| Crystal | System | Method | Remark | E_ads of the reactant (negative if bound) [eV] | Reaction energy from separated reactants to separated products [eV] | ΔE_rxn from isolated reactants to adsorbed products (before desorption) [eV] | E_des of the gaseous product [eV] |
|---|---|---|---|---|---|---|---|
| (101)-oriented α-cristobalite SiO2 with 4.9 single surface silanol groups per square nanometer | etch step (*NH)SiF3 + HCl(g) → *NH2 + SiClF3(g) (HCl breaking the last Si-N back bond), supercell cross-section 1.63 nm² | r2SCAN+rVV10 | not checked against measurements; the reference surface relaxed to a lower form | -0.44 | 0.01 | -0.29 | 0.30 |